Computed values

Within PBE+U, Ti2N2O (Cmc21) is found to have a computed minimum direct band gap of 2.336 eV. Al$_{5}$As$_{6}$Ga$_{2}$InSb$_{2}$ (#6) (under uniaxial strain of -2% in the [010] direction) was studied in DFT (PBEsol), where its electron effective mass m* equals 0.07 m_0.